CuCdO₂ (Pmma, orthorhombic) by r2SCAN linear response, Monte Carlo -> Néel temperature from linear-response theory 159 K
CsFeO2 (I-42d) by r2SCAN linear response, Monte Carlo -> Néel temperature from linear-response theory 1057 K
KLiMn₂P₂ (P4/nmm, tetragonal), transition: Néel by r2SCAN linear response, Monte Carlo -> Néel temperature from linear-response theory 350 K
CaFe₂Se₄ (Cmmm, orthorhombic) by r2SCAN linear response, Monte Carlo -> Néel temperature from linear-response theory 559 K
Ni4FeO5 (C2/m) by r2SCAN linear response, Monte Carlo -> Néel temperature from linear-response theory 440 K
K₂WTcO₆ (P4/mmm, tetragonal), transition: Néel by r2SCAN linear response, Monte Carlo -> Néel temperature from linear-response theory 707 K
Tl4Cu2Fe4O9 (P-1), transition: Néel by PBE+U linear response, Monte Carlo -> Néel temperature from linear-response theory 592 K
KCoF₄ (Cmcm, orthorhombic), transition: Néel by r2SCAN linear response, Monte Carlo -> Néel temperature from linear-response theory 239 K
potassium tetrafluoroferrate(III) (Cmcm, orthorhombic) by r2SCAN linear response, Monte Carlo -> Néel temperature from linear-response theory 195 K; vs experiment: Néel temperature = 137 K
RbCoF₄ (P2₁/c, monoclinic), transition: Néel by r2SCAN linear response, Monte Carlo -> Néel temperature from linear-response theory 210 K
KPdF₃ (Pnma, orthorhombic), transition: Néel by r2SCAN linear response, Monte Carlo -> Néel temperature from linear-response theory 709 K
BaMnFeOSe₂ (P2₁/m, monoclinic), transition: Néel by PBE+U linear response, Monte Carlo -> Néel temperature from linear-response theory 186 K